Calculated properties

Calculations on MnCdSe2 [R-3m] (on the lattice of MnHgSe2) with PBEsol yield a calculated band gap of 0.00 eV.